Simulation summary

Within DFT-PBEsol, an ordered substitutional alloy with B occupying 1/8 of the In sites in indium monophosphide (space group F-43m) (neutral In₇BP₈ supercell, space group F-43m, uniaxial tension along [111], all other stress components relaxed) (remark: not checked against measurements; the structure may change to another form before the highest stress; earlier instabilities weren't tested) is found to have an engineering strain corresponding to the ideal tensile strength of 21.9 % and an ideal tensile strength change (σ_alloy − σ_host)/σ_host of -14.7 %.

Within DFT-r2SCAN, gallium(III) antimonide (space group F-43m) (under uniaxial tension along [110], all other stress components relaxed) (remark: not checked against measurements) is found to have an engineering strain corresponding to the ideal tensile strength of 22.5 %.

zirconium(IV) oxide (space group P4₂/nmc) (tetragonal polymorph, stretched along [100] under uniaxial stress) was studied in RPBE (remark: not checked against measurements; the functionals may not fail in the same way; in r2SCAN an instability sets in before the peak), where its engineering strain corresponding to the ideal tensile strength equals 8.1 %.

Within DFT-r2SCAN, cobalt monoaluminide (space group Pm-3m) (under uniaxial tension along [211], all other stress components relaxed) (remark: not checked against measurements; run without spin, though a magnetic state lies lower at the highest stress) is found to have an engineering strain corresponding to the ideal tensile strength of 17.5 %.

nickel disilicide (space group Fm-3m) (fluorite lattice, pulled along [110], free to deform laterally and in shear) was studied in DFT-r2SCAN (remark: not checked against measurements; in r2SCAN an instability sets in before the peak), where its engineering strain corresponding to the ideal tensile strength equals 22.5 %.